Simulation summary

DFT-r2SCAN predicts that Zn substituting for Ti at the I2 intrinsic stacking fault on (0001) in titanium (P63/mmc, #194) (remark: this method probably overstates the magnetism) has a distance from Zn to its nearest atom (on the site nearest the fault plane) of 2.882 Å, a distance from Zn to its nearest atom (far from the fault) of 2.844 Å and a relaxation volume (far from the fault) of -4.0 Å³.
DFT-r2SCAN predicts that Zn in an interstitial site at the Ga core of the sessile vacancy-type Frank partial in gallium arsenide (F-43m, #216) (Burgers vector b = 1/3⟨111⟩, dislocation line ∥ ⟨110⟩, stacking fault plane (111), most stable core found, defect spacing along the line 16.0 Å) has a distance from Zn to its nearest atom (in the bulk, charge +2) of 2.51 Å and a Löwdin charge of Zn (in the bulk, charge +2) of 1.40 e.